Simulation summary

monoclinic hafnium oxide (space group P21/c, No. 14), O-site Se, O site, CN = 3 (Hf), d_avg = 2.08 Å, M = 0 μB (q = +2), 1 μB (q = +1) / DFT-r2SCAN (remark: it has rearranged away from the named sites; one charge is never the lowest (negative U); such energies were too low in their lab check) / vertical photoluminescence energy for electron capture at charge +2: 0.87 eV / vertical absorption energy for exciting an electron from the defect at charge +1 to the conduction band: 4.57 eV
diamond cubic silicon (space group Fd-3m, No. 227), substitutional Co, spin magnetic moments of 1 and 2 μB in charge states 0 and -1, respectively / DFT-r2SCAN (remark: may be a broken-symmetry spin state; such energies were too low in their lab check) / vertical photoluminescence energy for electron capture at charge 0: 0.19 eV / vertical absorption energy for exciting an electron from the defect at charge -1 to the conduction band: 0.36 eV / photon energy of vertical emission on hole capture at charge -1, if radiative: 0.41 eV / Franck-Condon photoionization energy for hole release from charge 0: 0.59 eV
beta-silicon nitride, complex formed by a Si antisite on the N site and a N monovacancy, first N site 3-coordinate by Si, mean 1.74 Å, second N site 3-coordinate by Si, mean 1.74 Å, spin-only moments 0 μB (charge 0) and 1 μB (charge -1), charge 0 in a higher-lying local minimum / DFT-r2SCAN (remark: one charge is never the lowest (negative U); such energies were too low in their lab check) / vertical photoluminescence energy for electron capture at charge 0: 2.08 eV / vertical absorption energy for exciting an electron from the defect at charge -1 to the conduction band: 3.44 eV / photon energy of vertical emission on hole capture at charge -1, if radiative: 1.55 eV / Franck-Condon photoionization energy for hole release from charge 0: 2.91 eV
m-zirconia, Zr-site Re, spin magnetic moments of 0 and 1 μB in charge states +3 and +2, respectively / DD-r2SCAN (remark: the host also self-traps holes; such values missed their lab check) / photon energy of vertical emission on hole capture at charge +2, if radiative: 0.80 eV / Franck-Condon photoionization energy for hole release from charge +3: 2.64 eV